DFT results

| crystal | case | functional | remark | result |
|---|---|---|---|---|
| non-crystalline HfO2 with 6.7 surface OH groups per square nanometer | reaction [C2H5O]* + MoCl5 → Cl* + [C2H5O]MoCl4 at a full inhibitor layer of ethanol (bound by EtOH + OH* → C2H5O* + H2O; 5.9 per nm²), less one molecule per cell,, simulation cell cross-section 1.19 nm² | HSE06-D3(BJ)//r²SCAN+rVV10 | not checked against measurements; one patch of a glass that a learned potential made; the separated products may be too high | reaction energy (from the separated reactants to the separated products) -0.97 eV |
| bare CoSi2(111), ending in a Si-Co-Si trilayer | surface Co atom (bonded to 7 Si, and to C of the adsorbate; 0.5 Å below the adsorbate-free surface's top heavy atom) beside reacted hexafluorobutadiene (split into C4F5 (on Co and Si) and F (on Si)), coverage 0.91 per nm² | r²SCAN ΔSCF on r²SCAN+rVV10 geometries | its lab check passed, but had no case like this; other products may be lower | core-level Co 2p3/2 binding-energy shift (relative to the substrate's own line) 0.11 eV; initial-state part of the Co 2p3/2 shift (relative to the substrate's own line) 0.12 eV; final-state (screening) part of the Co 2p3/2 shift (relative to the substrate's own line) -0.01 eV |